a (1 1 0)-oriented orthorhombic PdO2 surface [Pnnm] was studied in DFT (r2SCAN), where its specific surface energy equals 1.23 J/m².